Calculations on Sn substituting for Al (site 2 of 4) in BaCa3Al8 (Cm) (1 in 24) with SG4 (remark: doubtful: it includes the strain energy of another functional's geometry) yield a substitution energy of -0.4 eV. Calculations on substitutional iron on the cobalt site (Fe_Co) in monoclinic Ni4Pd3Co (C2/m) (1 in 4) with HSE yield a largest spin moment on one atom of 3.545 μB. Calculations on substitutional hafnium on the titanium site (Hf_Ti) in triclinic WNb4TiC4 (P-1) (1 in 4) with HSE yield a density of states within about 0.4 eV of the Fermi level of 0.313 states/eV per atom. Calculations on orthorhombic SnIn2O5 (Cmcm) with r²SCAN yield a mean electron effective mass of 0.23 electron masses. Calculations on substitutional antimony on the selenium site (Sb_Se) (site 3 of 3) in monoclinic Sr4SSe3 (P2/c) (1 in 12) with evGW0@r2SCAN (remark: doubtful) yield a theoretical widest gap near the Fermi level of 1.313 eV. With HSE, we obtain for substitutional copper on the aluminum site (Cu_Al) (site 2 of 2) in monoclinic Al4SrO7 (C2/c) (1 in 16) a theoretical widest gap near the Fermi level of 2.916 eV, a theoretical gap between filled and empty levels of 2.098 eV, a net spin moment of the cell of 2 μB and a largest spin moment on one atom of 1.058 μB. In experiments on Al4SrO7 (C2/c), the optical gap is 5.11 eV (powder, doped with 15% Dy3+, combustion synthesis, UV absorption). Calculations on Lu2W3O12 (C2/c) with HSE yield a median energy of the optical transitions of 9.665 eV. Calculations on hexagonal Zn6TiSc2 (P6/mmm) with GGA-PBEsol yield a net magnetic moment of 0.0 μB per atom. Calculations on the (110) facet of orthorhombic ReNbS2Te2 (Imm2) (15.3 Å film) with HSE yield a work function of 4.8 eV. With HSE, we obtain for a neutral platinum-site vacancy (V_Pt) (11-fold site) in hexagonal Ga4Pt6La (P-6m2) (33-atom cell, from the pure elements) (remark: doubtful: it includes the strain energy of another functional's geometry) a formation energy of 1.7 eV. Calculations on a neutral tungsten-site vacancy (V_W) in rhombohedral Al2Mo3W3 (R32) (32-atom cell) with rSCAN yield a density of states within about 0.4 eV of the Fermi level of 0.498 states/eV per atom. With optB88-vdW, we obtain for orthorhombic AgCoRuNb (Pmmm) a density of states within about 0.4 eV of the Fermi level of 0.784 states/eV per atom, a spin polarisation near the Fermi level of -44.29 % and a largest spin moment on one atom of 0.783 μB. Calculations on a neutral palladium antisite on the copper site (Pd_Cu) (site 2 of 3) in tetragonal Cu4PdSr2Sb3 (P-4m2) (30-atom cell) with HSE12 yield a density of states within about 0.4 eV of the Fermi level of 0.244 states/eV per atom. With SCAN+rVV10, we obtain for the neutral lithium interstitial (Li_i) in orthorhombic Lu2Ba2O5 (Ima2) (36-atom cell, from the pure elements) (remark: doubtful: it includes the strain energy of another functional's geometry) a formation energy of 0.8 eV. Calculations on the (010) facet of monoclinic Pd5Te (C2/m) (7.9 Å film) with r²SCAN yield a work function of 4.4 eV. Calculations on the (100) surface of CeTiGe (I4/mmm) (6.0 Å film) with GGA-PBEsol yield a work function of 3.4 eV.